Calculated properties

compound & symmetry & system & method & result \\
\hline
TiWSn$_4$ & Fdd2 & - & revTPSS & density of electronic states g(E) within roughly 0.4 eV on either side of the Fermi level 0.564 states/eV per atom \\
Nb$_2$W$_2$Mo & I4/mmm & neutral antisite W on the Mo sublattice ($\mathrm{W_{Mo}}$), 25-atom supercell & DFT-LDA & density of electronic states g(E) within roughly 0.4 eV on either side of the Fermi level 0.513 states/eV per atom \\
Zr$_3$Ta$_3$Al$_2$C$_4$ & P$\bar{3}$m1 & - & GGA-PBE & density of electronic states g(E) within roughly 0.4 eV on either side of the Fermi level 0.312 states/eV per atom \\
Ti3CN2 & Immm & neutral N-on-C antisite, 30-atom cell & GGA-PBEsol & density of electronic states g(E) within roughly 0.4 eV on either side of the Fermi level 0.349 states/eV per atom \\
TaSiC$_2$ & R3m & - & LAK & density of electronic states g(E) within roughly 0.4 eV on either side of the Fermi level 0.301 states/eV per atom \\
Li$_2$AuP & P6$_3$/mmc & Mg atom occupying an Au lattice site ($\mathrm{Mg_{Au}}$), 25% Mg substitution & WC & density of electronic states g(E) within roughly 0.4 eV on either side of the Fermi level 0.141 states/eV per atom \\
α-ThSi2-type LaSi$_2$ & - & neutral La-site vacancy ($\mathrm{V_{La}}$), 30-atom supercell & r²SCAN & density of electronic states g(E) within roughly 0.4 eV on either side of the Fermi level 0.410 states/eV per atom \\
Si$_7$C & P$\bar{4}$3m & P atom occupying a Si lattice site ($\mathrm{P_{Si}}$) (next to 1 C), substitution level 1/28 & GGA-PBE & density of electronic states g(E) within roughly 0.4 eV on either side of the Fermi level 0.119 states/eV per atom \\
ScRh3B & Pm-3m & C substituting for B, 25% C & GGA-PBEsol & density of electronic states g(E) within roughly 0.4 eV on either side of the Fermi level 0.490 states/eV per atom \\
rhombohedral Bi2SnMg & R3m & neutral copper interstitial, supercell of 28 atoms & GGA-PBE & density of electronic states g(E) within roughly 0.4 eV on either side of the Fermi level 0.239 states/eV per atom \\
antiperovskite Mn$_3$AlN & - & C atom occupying a N lattice site ($\mathrm{C_{N}}$), 12.5% C substitution & GGA-PBEsol & density of electronic states g(E) within roughly 0.4 eV on either side of the Fermi level 0.771 states/eV per atom; spin polarisation near the Fermi level -20.17 %; total spin moment per cell 22.65 μB; maximum spin magnetic moment on a single atom 1.025 μB \\
B2 TiRu & Pm$\bar{3}$m & neutral Ti-site vacancy ($\mathrm{V_{Ti}}$), 32-atom supercell & DFT-LDA & density of electronic states g(E) within roughly 0.4 eV on either side of the Fermi level 0.389 states/eV per atom \\